non-crystalline Al2O3 carrying 7.2 fluorine atoms per nm² of surface, C atom (bonded to 2 H, C and S) of intact adsorbed EtSH, θ = 0.90 nm⁻² | PBEsol ΔSCF on r2SCAN+rVV10 geometries (remark: not checked against measurements; one small patch, and a learned potential made the glass; the surface is metastable, as it has a lower form; a bond of the surface opens) | core-level C 1s binding-energy shift (relative to C bonded to 2 H, C and S in gaseous EtSH) 0.61 eV
isolated Ar⁰–Hg⁰ atom pair, pair energy minus the sum of the isolated-atom energies, lowest state found | scalar-relativistic PBE0 (remark: not checked against measurements) | energy relative to the separated atoms at R = 0.3 Å 8338.0 eV | energy relative to the separated atoms at R = 0.35 Å 5620.2 eV | energy relative to the separated atoms at R = 0.4 Å 3899.3 eV | energy relative to the separated atoms at R = 0.45 Å 2767.8 eV | energy relative to the separated atoms at R = 0.5 Å 2014.6 eV | energy relative to the separated atoms at R = 0.6 Å 1141.3 eV
amorphous In-Ga-Zn oxide (In:Ga:Zn = 1:1:2), O atom (bonded to 1 In, 1 Ga and 1 Zn; 3.06 Å from the defect) at an O vacancy (charge +2; the missing O was bonded to 2 Ga and 1 Zn; nearest metals Ga at 2.1 Å, Zn at 2.4 Å, Zn at 3.1 Å, Ga at 3.2 Å and Zn at 3.5 Å) | r²SCAN (remark: not checked against measurements; a learned potential made the glass; without the cell's charged background, about 0.2 eV higher per unit of positive charge; with the core hole its sign may differ) | O 1s binding energy shift without final-state effects, relative to the O average in the defect-free film -0.36 eV | initial-state ΔBE(O 1s) vs. the same atom without the defect -0.20 eV
zinc blende SiC, Va_Si-O_C pair, 3C polytype, charge -1, spin 1/2, about Cs symmetry, nucleus: Si with 4 C at 1.88 to 1.89 Å, 4.63 Å from the atom with the most spin, mean of 2 alike | DD-PBE0 on HSE06 geometries (remark: the isotropic part lacks core polarization) | isotropic ²⁹Si hyperfine parameter A_iso -5.28 MHz | A_dip(²⁹Si) (A∥ = A_iso + 2A_dip) -1.10 MHz
wurtzite GaN alloyed with B at 8.33% of the cation sites, film orientation (0001), 0% biaxial strain, Ga44B4N48 simulation cell, one quasi-random structure | r²SCAN (remark: the same calculation in r2SCAN+rVV10 missed its lab check) | ε_∞,⊥ 5.37 | electronic contribution-only relative permittivity ε_∞,33, 3 ∥ c 5.54
gas-phase dissociative ionization e⁻ + GaMeF → GaF⁺ + CH3 + 2 e⁻ | r2SCAN-D4//ωB97X-D3(BJ) (remark: not checked against measurements) | 0 K thermochemical threshold energy 11.23 eV
monoclinic Ga2O3, P_i | HSE06 (remark: this charge state isn't settled) | d_NN(P–O) at q = +5 1.53 angstrom | d_NN(P–O) at q = +3 1.54 angstrom | d_NN(P–O) at q = +1 1.56 angstrom | d_NN(P–O) at q = -1 1.56 angstrom
InGaZnO4 (R3m) with Ta on 25% of the In sites (3.1×10²¹ cm⁻³), crystal with Ga and Zn in separate layers, periodic array of neutral dopants, at the undoped r2SCAN lattice, no spin-orbit coupling | TASK on r2SCAN geometries (remark: the same calculation in HSE06 missed its lab check; dopant states pin the Fermi level, so the carrier count is an estimate) | Burstein–Moss shift ΔE_BM (undoped host, rigid bands, same electron concentration) 1.702 eV | Drude effective mass of the dopant-free host with as many conduction electrons, modelled with rigid bands 0.620 mₑ | rigid-band unscreened plasma energy of the pristine host at equal electron density 2.32 eV
GaF3(01-12), fivefold site, reaction Ga(hfac)3* → Ga vacancy + Ga(hfac)3(g) at a top Ga atom (originally bonded to 5 F), surface area of 2.01 nm² per cell | rev-vdW-DF2//r2SCAN+rVV10 (remark: not checked against measurements; a state may be metastable; crowded by its periodic images) | energy required for desorption of the etch product 1.49 eV
amorphous In-Ga-Zn-O (In:Ga:Zn = 4:1:1), In atom (neighbours O at 2.05, 2.09, 2.14 and 2.20 Å; H at 1.85 Å; nearest metal In at 3.08 Å; 1.85 Å from the defect) at interstitial H (charge -1; as H on metal; nearest metals In at 1.9 Å, In at 2.1 Å, In at 2.9 Å, In at 3.0 Å and Zn at 3.4 Å) | HSE06 ΔSCF on r2SCAN geometries (remark: not checked against measurements; a learned potential made the glass; usually not the lowest form at this charge; without the cell's charged background, about 0.2 eV higher per unit of positive charge) | XPS chemical shift ΔE_b of the In 3d level relative to its mean in the defect-free film -0.07 eV
reaction PH2(SH)(g) + e⁻ → PH(SH)⁻(g) + H(g) | ωB97M-V//ωB97X-D3(BJ) (remark: not checked against measurements) | 0 K thermochemical threshold energy 1.88 eV
H-terminated Si(111) (initially one H per surface Si) with 2.6 H atoms per nm² replaced by Cl, recoil ejection of SiCl from the surface, SiCl with 3 Si-Si bonds to the surface given a translational kick straight out along the normal, its Si starting 2.08 Å under the highest atom, in a 1.15 nm² cell at 0 K | r2SCAN molecular dynamics (remark: not checked against measurements) | estimated final outward KE of escaped SiCl following a recoil of 9.603 eV 0.61 eV
HI adsorbed on a silicon-terminated TaSi2(10-12) slab precovered with 6.5 iodine atoms per nm², in-plane cell area 1.53 nm² | rev-vdW-DF2 (remark: this method missed its lab check on clean surfaces; the surface itself rearranges; an adsorbed state may be short-lived; the search may have missed a lower arrangement of the layer) | energy of adsorption (negative = exothermic) -0.29 eV | adsorption energy difference from the bare surface (positive if weaker) 0.05 eV
reaction MoO(PhMe)* → Mo(PhMe)* + O* on Mo(110) | r2SCAN+rVV10//rev-vdW-DF2 (remark: the same calculation in rev-vdW-DF2 missed its lab check; the saddle has no imaginary mode on a rigid slab) | energy barrier for the surface reaction from the adsorbed initial state 0.85 eV
the gas-phase reaction Pt(guan)2 → Pt(guan) + guan, guan: N,N'-diisopropyl-2-dimethylamidoguanidinato | a collision-limit estimate on ωB97M(2)//PBE0-D3(BJ) (remark: not checked against measurements) | common logarithm of an upper bound on the high-pressure-limit rate constant in s⁻¹ at 200 °C -30.4 | common logarithm of an upper bound on the high-pressure-limit rate constant in s⁻¹ at 300 °C -21.2 | common logarithm of an upper bound on the high-pressure-limit rate constant in s⁻¹ at 400 °C -14.7
Σ27 (115)[1-10] symmetric tilt grain boundary in rock-salt MgO | r²SCAN | nearest-neighbour Mg–Mg distance 2.71 angstrom | minimum interatomic distance between Mg and O 1.81 angstrom | nearest-neighbour O–O distance 2.75 angstrom
one Mn atom on free-standing monolayer 1T-TiS2 with two S vacancies, one in each face and as close as they can be | rev-vdW-DF2 on r2SCAN+rVV10 geometries (remark: not checked against measurements; the empty opening is metastable) | energy barrier for passing through the monolayer from the landing site 0.89 eV
AlEt3 adsorbed on bare cubic TaN(100), distorted, molecularly adsorbed at 0.65 per nm² | rev-vdW-DF2 (remark: the same calculation in r2SCAN+rVV10 missed its lab check; the thin slab distorts; counts from the monomer, though the vapour can be largely dimers; the surface is metastable, as it has a lower form) | adsorption energy, defined as E(adsorbate/surface) − E(surface) − E(free adsorbate) -2.14 eV
the C11b WSi2(110) / 7 atomic planes of N-terminated rock-salt TiN(111) / C11b WSi2(110) junction, listed from the bottom up, matched at 3:7:3 surface cells, strained by up to 1%, each crystal's close-packed rows turned from the last one's by 19° then 19° | r2SCAN + Landauer transport (remark: this method missed its lab check on sharp joins of pure metals; an idealized interface; sensitive to the cell, as the crystal has few channels) | AR 11.3 fΩ m² | mean reflection coefficient for electrons 59.9 % | area-normalized Landauer conductance 0.05312 ×10¹⁵ S/m²
the gas-phase dissociative electron attachment e⁻ + MoCpCl2 → MoCpCl + Cl⁻ | ωB97M-V//ωB97X-D3(BJ) (remark: not checked against measurements) | 0 K thermochemical threshold energy 0.31 eV
zinc-blende ZnS(110), with one H2S for each top Zn, a third of them split into SH and H, N atom (in C6H18HfN3; bonded to 2 C and Hf; one of 3 alike) of the adsorbed product of the step S-H* + Hf(NMe2)4 → S-Hf(NMe2)3* + HNMe2, θ = 0.82 nm⁻² | r2SCAN ΔSCF on r2SCAN+rVV10 geometries (remark: its lab check passed, but had no case like this; the surface is metastable, as it has a lower form; the product may have lower forms) | binding energy E_b of the nitrogen 1s level with respect to the vacuum level of the surface without adsorbates (calibrated to one measured line) 402.29 eV
isolated slab with 6 metal-atom layers built from bulk P42/nmc ZrO2 in the (001) orientation, bare surfaces, 1 × 2 lateral supercell, indices for lattice parameters 3.6, 3.6 and 5.2 Å | PBEsol on r2SCAN+rVV10 geometries (remark: not checked against measurements) | surface energy (mean of both faces) 1.35 J/m2 | energy with respect to the bulk monoclinic (P21/c) phase 442.7 meV per cation | energy of the uncleaved crystal above the bulk monoclinic phase (space group P21/c) 78.7 meV per cation | absolute electrostatic potential energy difference between the vacuum regions on either side of the slab 0.00 eV
hydrogen interstitial near the heterointerface of an amorphous Al2O3 film on amorphous In3GaZn2O8, 0.5 Å into a-Al2O3 from interface 2, q = +1: 1 O neighbors, q = -1: 1 In + 1 Zn neighbors, E_F = E_VBM(a-In3GaZn2O8), H2 molecule reference | HISS (remark: one site in one model; its depth differs with its charge; not checked against measurements) | formation energy for a defect charge of +1 -3.75 eV
4H-SiC (P63mc) with As on 2.78% of the Si sites (1.3×10²¹ cm⁻³), periodic array of neutral dopants, site beside 4 C (quasi-cubic), at the undoped r2SCAN lattice, site symmetry 3m, no spin-orbit coupling | LAK on r2SCAN geometries (remark: not checked against measurements; another form is close in energy, and other methods may prefer it) | free-electron density normalized to the dopant density (n/N_dop) 1
non-crystalline In-Zn oxide of metal composition In:Zn = 1:1, H atom (neighbours Zn at 1.88 Å (which has 4 O), In at 1.90 Å (4 O), Zn at 1.93 Å (4 O); nearest O at 2.83 and 2.84 Å) at an O vacancy holding one H (charge +1; as H on metal; the missing O was bonded to 1 In and 3 Zn; nearest metals Zn at 1.9 Å, In at 1.9 Å, Zn at 2.1 Å, Zn at 2.6 Å and Zn at 3.3 Å) | LAK on r2SCAN geometries (remark: such values missed their lab check, which had only other elements; a learned potential made the glass) | ²H NMR quadrupolar coupling parameter C_Q -0.036 MHz | η_Q 0.84
InGaZnO4 quenched into the amorphous state at 3 K ps⁻¹, In atom (bonded to 7 O; to 6 O without the defect; 3.65 Å from the defect) at an O vacancy (charge 0; the missing O was bonded to 2 Ga and 1 Zn; nearest metals Ga at 1.4 Å, Zn at 1.4 Å, Ga at 2.1 Å, Zn at 3.5 Å and Zn at 3.6 Å) | r²SCAN (remark: such values missed their lab check, which had only other elements; a learned potential made the glass) | ¹¹⁵In NMR quadrupolar coupling parameter C_Q -73 MHz | η_Q 0.56
clean (0001) surface of ruthenium, reaction Ru(PhEt)(Et-chd) → Ru(PhEt)* + Et-chd* (Ru(PhEt)(Et-chd) = (1-ethyl-1,4-cyclohexadiene)(ethylbenzene)ruthenium) at a full inhibitor layer of (dimethylamino)trimethylsilane (bound by SiMe3(NMe2) → SiC5H14N* + ½ H2; 1.9 per nm²), less one molecule per cell,, in-plane cell area 1.57 nm², pressure of the gas 10 Pa | transition-state theory on optB88-vdW//r2SCAN+rVV10 (remark: not checked against measurements; from a constrained structure, not a true saddle; the inhibitors move aside, over an unknown barrier; with estimated vibrations) | k_B T² d ln k/dT for the reaction from the adsorbed state at 250 °C 0.65 eV | log10 of the forward rate constant from the adsorbed state (s⁻¹) at 250 °C 6.9 | common logarithm of the rate coefficient for the reverse process (per second) at 250 °C 3.2 | log10 of forward reaction events per site per second at 250 °C, disregarding the reverse reaction 4.1
Pd2Si in P-62m, O_i, alternative low-energy site, O coordinated by 2 Si, 1.75 Å from the nearest ideal Si position | RPBE on rescaled r2SCAN geometries (remark: not checked against measurements) | relative energy (above r2SCAN's most stable site, which has O next to 2 Si, host Si displaced off the lattice sites; without zero-point energy) 0.06 eV
P42/nmc tetragonal Hf0.5Zr0.5O2 containing 12.5% yttrium and 12.5% niobium on the metal sites, fully relaxed, single Hf12Zr12Y4Nb4O64 SQS | r2SCAN+rVV10 (remark: this method missed its lab check) | energy above the polar orthorhombic phase (Pca2_1) -7.6 meV per formula unit
amorphous In-Ga-Zn-O (In:Ga:Zn = 4:2:3), O atom (bonded to 3 In and 1 Zn at 2.00 to 2.26 Å), pristine, quenched model 3 | HSE06 on r2SCAN geometries (remark: such values missed their lab check; a learned potential made the glass) | C_Q (e²qQ/h) of ¹⁷O -3.12 MHz
rutile-type TiO2 with 1 Al on the Ti sublattice and 1 F on the O sublattice per 8-formula-unit cell, most stable configuration found, (110)-oriented film, -2% in-plane biaxial strain, Cm symmetry, axes of the ideal rutile cell, a ≤ b, monodomain, fixed strain, 0 K | PBEsol (remark: the same calculation in r2SCAN+rVV10 missed its lab check; the field probably drives it into or near another form; the cell is polar, so this may be a frozen ferroelectric's response; undoped rutile TiO2 comes out much too soft) | relative permittivity normal to the film between −1 and +1 MV/cm 93.9 | change in out-of-plane polarization from 0 to 1 MV/cm, for the stiffer sign of the field 5.42 μC cm⁻² | energy-storage density W at 1 MV/cm normal to the film in the stiffer sense 2.51 J/cm³
product complex of the gas-phase reaction Zr(N(CH3)2)4 + SiH(NH2)3 → ZrH(N(CH3)2)3 + Si(NH2)3(N(CH3)2), singlet; second reactant: a molecular model of a hydride on nitride; surface modeled: silicon nitride | PBE0-D3(BJ)//ωB97X-D3(BJ) (remark: not checked against measurements) | 298 K enthalpy referenced to the isolated reactants -51.8 kJ mol⁻¹